Simulation summary

(111) tetragonal BaCu2Sb2 surface [P4/nmm, no. 129] | DFT-r2SCAN | surface energy σ 0.59 J/m²
SrZr5O11 [P21/c], (10-2) surface | DFT-r2SCAN | surface energy σ 0.95 J/m²
L10 CoPt [P4/mmm], (201) surface | r2SCAN+rVV10 | surface energy σ 2.45 J/m²
(21-31) rhombohedral Ce2NiRh3 surface [R-3m, no. 166] | DFT-r2SCAN | surface energy σ 1.46 J/m²
Mg4NiO4(OH)2 [R-3m], (0001) surface | r2SCAN+U+rVV10 | surface energy σ 0.32 J/m²
KV3O8 [P21/m], (10-2) surface | r2SCAN+rVV10 | surface energy σ 0.43 J/m²
(11-22) trigonal CdHSbSr surface [P3m1, no. 156] | r2SCAN+rVV10 | surface energy σ 0.71 J/m²
(100) orthorhombic AsCuGeTe surface [Pca21, no. 29] | DFT-r2SCAN | surface energy σ 0.40 J/m²
(112) tetragonal Pd5SbSc surface [P4/mmm, no. 123] | DFT-r2SCAN | surface energy σ 1.34 J/m²
(10-1) monoclinic CsI3P surface [P21/c, no. 14] | r2SCAN+rVV10 | surface energy σ 0.18 J/m²
PbUF6 [Fm-3m], (210) surface | r2SCAN+rVV10 | surface energy σ 0.09 J/m²
(0001) hexagonal Ag2YZn3 surface [P6/mmm, no. 191] | DFT-r2SCAN | surface energy σ 1.27 J/m²
(001) tetragonal NNbZr surface [P4/nmm, no. 129] | DFT-r2SCAN | surface energy σ 1.77 J/m²
(21-30) hexagonal CdK6Te4 surface [P63mc, no. 186] | DFT-r2SCAN (remark: perhaps lowered by a distortion) | surface energy σ 0.24 J/m²
Pb2GeTe2Se2 [P21/m], (10-1) surface | r2SCAN+rVV10 | surface energy σ 0.24 J/m²
(03-1) triclinic AsCdGePSn surface [P1, no. 1] | r2SCAN+rVV10 | surface energy σ 0.83 J/m²
(001) orthorhombic Ge2NiPr surface [Cmcm, no. 63], nonmagnetic calculation | DFT-r2SCAN | surface energy σ 1.12 J/m²
(101) tetragonal Ca7O2Sb3 surface [I4/mmm, no. 139] | DFT-r2SCAN | surface energy σ 0.59 J/m²
(10-1) triclinic Mg4N4Zr surface [P-1, no. 2] | DFT-r2SCAN | surface energy σ 1.29 J/m²
(001) monoclinic S2Se3Y4 surface [C2/m, no. 12] | DFT-r2SCAN | surface energy σ 0.56 J/m²
(310) tetragonal HgSnTe4Tl2 surface [I-42m, no. 121] | DFT-r2SCAN | surface energy σ 0.22 J/m²
(111) monoclinic IrZnZr2 surface [P21/m, no. 11] | DFT-r2SCAN (remark: perhaps lowered by a distortion) | surface energy σ 1.71 J/m²
(130) orthorhombic AgBaTbTe3 surface [Cmcm, no. 63] | DFT-r2SCAN | surface energy σ 0.38 J/m²
(02-21) rhombohedral Ag4MgSc3 surface [R-3m, no. 166] | DFT-r2SCAN | surface energy σ 1.32 J/m²